DFT results

Ca2Ir4ZnAs3 (P-4m2, #115) by DFT (r2SCAN) => imaginary part of the interband dielectric function at 3 eV 11, imaginary part of the interband dielectric function at 5 eV 6.0
Hg3PF6 (P-31m, #162) by DFT (r2SCAN) => imaginary part of the interband dielectric function at 0.5 eV 1.2, imaginary part of the interband dielectric function at 0.75 eV 0.31, imaginary part of the interband dielectric function at 1 eV 0.14, imaginary part of the interband dielectric function at 1.25 eV 0.39, imaginary part of the interband dielectric function at 1.5 eV 0.45, imaginary part of the interband dielectric function at 2 eV 0.22
Sr2Au2Al3 (C2/m, #12) by DFT (r2SCAN) => imaginary part of the interband dielectric function at 0.5 eV 49, imaginary part of the interband dielectric function at 0.75 eV 33, imaginary part of the interband dielectric function at 1 eV 27, imaginary part of the interband dielectric function at 1.25 eV 22, imaginary part of the interband dielectric function at 1.5 eV 23, imaginary part of the interband dielectric function at 2 eV 16
BiCr2GeO8 (Cmmm, #65) by r²SCAN+U => imaginary part of the interband dielectric function at 0.5 eV 6.3, imaginary part of the interband dielectric function at 0.75 eV 3.0, imaginary part of the interband dielectric function at 1 eV 1.9, imaginary part of the interband dielectric function at 1.25 eV 1.4, imaginary part of the interband dielectric function at 1.5 eV 0.68, imaginary part of the interband dielectric function at 2 eV 1.5
Ti6IrSe2 (P-62m, #189) by DFT (r2SCAN) => imaginary part of the interband dielectric function at 3 eV 17, imaginary part of the interband dielectric function at 5 eV 7.5
ReB2-type RuB2 by DFT (r2SCAN) => imaginary part of the interband dielectric function at 3 eV 15, imaginary part of the interband dielectric function at 5 eV 9.6
Ca2RhSi2 (C2/m, #12) by DFT (r2SCAN) => imaginary part of the interband dielectric function at 0.5 eV 33, imaginary part of the interband dielectric function at 0.75 eV 25, imaginary part of the interband dielectric function at 1 eV 16, imaginary part of the interband dielectric function at 1.25 eV 13, imaginary part of the interband dielectric function at 1.5 eV 16, imaginary part of the interband dielectric function at 2 eV 15
Co2NiGe (I4/mmm, #139) by DFT (r2SCAN) => imaginary part of the interband dielectric function at 0.5 eV 43, imaginary part of the interband dielectric function at 0.75 eV 32, imaginary part of the interband dielectric function at 1 eV 25, imaginary part of the interband dielectric function at 1.25 eV 23, imaginary part of the interband dielectric function at 1.5 eV 22, imaginary part of the interband dielectric function at 2 eV 21
ZrPdAg (P63/mmc, #194) by DFT (r2SCAN) => imaginary part of the interband dielectric function at 0.5 eV 96, imaginary part of the interband dielectric function at 0.75 eV 56, imaginary part of the interband dielectric function at 1 eV 30, imaginary part of the interband dielectric function at 1.25 eV 21, imaginary part of the interband dielectric function at 1.5 eV 14, imaginary part of the interband dielectric function at 2 eV 8.6
SrIrPdGa2 (P4/nmm) by DFT (r2SCAN) => imaginary part of the interband dielectric function at 3 eV 9.4, imaginary part of the interband dielectric function at 5 eV 4.4
HfZrSbAs (P-3m1, #164) by DFT (r2SCAN) => imaginary part of the interband dielectric function at 0.5 eV 53, imaginary part of the interband dielectric function at 0.75 eV 40, imaginary part of the interband dielectric function at 1 eV 34, imaginary part of the interband dielectric function at 1.25 eV 28, imaginary part of the interband dielectric function at 1.5 eV 22, imaginary part of the interband dielectric function at 2 eV 16
Ta4CoAs (P4/mcc, #124) by DFT (r2SCAN) => imaginary part of the interband dielectric function at 3 eV 22, imaginary part of the interband dielectric function at 5 eV 14
BaPt2AlSn (P21/m, #11) by DFT (r2SCAN) => imaginary part of the interband dielectric function at 0.5 eV 73, imaginary part of the interband dielectric function at 0.75 eV 46, imaginary part of the interband dielectric function at 1 eV 32, imaginary part of the interband dielectric function at 1.25 eV 27, imaginary part of the interband dielectric function at 1.5 eV 21, imaginary part of the interband dielectric function at 2 eV 13
Ni8Sb (I4/mmm, #139) by DFT (r2SCAN) => imaginary part of the interband dielectric function at 3 eV 10, imaginary part of the interband dielectric function at 5 eV 7.1
La4IrPtAu2 (P2/m) by DFT (r2SCAN) => imaginary part of the interband dielectric function at 0.5 eV 36, imaginary part of the interband dielectric function at 0.75 eV 19, imaginary part of the interband dielectric function at 1 eV 25, imaginary part of the interband dielectric function at 1.25 eV 31, imaginary part of the interband dielectric function at 1.5 eV 35, imaginary part of the interband dielectric function at 2 eV 13
Sr2Ir2InSn3 (Cm, #8) by DFT (r2SCAN) => imaginary part of the interband dielectric function at 0.5 eV 42, imaginary part of the interband dielectric function at 0.75 eV 28, imaginary part of the interband dielectric function at 1 eV 22, imaginary part of the interband dielectric function at 1.25 eV 19, imaginary part of the interband dielectric function at 1.5 eV 18, imaginary part of the interband dielectric function at 2 eV 12
Sc6P2Te3S (C2/m) by DFT (r2SCAN) => imaginary part of the interband dielectric function at 3 eV 6.9, imaginary part of the interband dielectric function at 5 eV 8.7
Zr8Ti (I4/mmm, #139) by DFT (r2SCAN) => imaginary part of the interband dielectric function at 3 eV 16, imaginary part of the interband dielectric function at 5 eV 7.5
BaAu12 (I4/mmm, #139) by DFT (r2SCAN) => imaginary part of the interband dielectric function at 3 eV 8.5, imaginary part of the interband dielectric function at 5 eV 5.3
BaMgAgSn2 (I-4m2, #119) by DFT (r2SCAN) => imaginary part of the interband dielectric function at 0.5 eV 9.3, imaginary part of the interband dielectric function at 0.75 eV 15, imaginary part of the interband dielectric function at 1 eV 9.8, imaginary part of the interband dielectric function at 1.25 eV 19, imaginary part of the interband dielectric function at 1.5 eV 19, imaginary part of the interband dielectric function at 2 eV 15
AuSbSe (Pm, #6) by DFT (r2SCAN) => imaginary part of the interband dielectric function at 3 eV 15, imaginary part of the interband dielectric function at 5 eV 6.3
HfPdAs (I4/mmm) by DFT (r2SCAN) => imaginary part of the interband dielectric function at 3 eV 13, imaginary part of the interband dielectric function at 5 eV 10
Ba2Pd4GaSn (P-3m1) by DFT (r2SCAN) => imaginary part of the interband dielectric function at 3 eV 5.7, imaginary part of the interband dielectric function at 5 eV 4.7
Zr2Zn (I4/mcm, #140) by DFT (r2SCAN) => imaginary part of the interband dielectric function at 3 eV 13, imaginary part of the interband dielectric function at 5 eV 7.1